Computed values

HSE gives the (11-20) surface of IrRh2Pt (R-3m) (5.4 Å film) a density of states N(E) averaged over approximately E_F ± 0.2 eV of 1.117 states/eV per atom.
HSE predicts that the (110) surface of Ag4Al (I4/m) (13.5 Å film) has a density of states N(E) averaged over approximately E_F ± 0.2 eV of 0.264 states/eV per atom.
r²SCAN predicts that a ThFe2Ge2(101) slab (I4/mmm, tetragonal) (7.5-Å-thick slab) (remark: doubtful: the cells may differ in a second way, such as a distortion that only some of them made, so their differences needn't come from the stated change) has a density of states N(E) averaged over approximately E_F ± 0.2 eV of 0.815 states/eV per atom.
r²SCAN predicts that the (100) surface of Sc6Zr2O (C2/m) (17.4 Å film) has a density of states N(E) averaged over approximately E_F ± 0.2 eV of 1.132 states/eV per atom.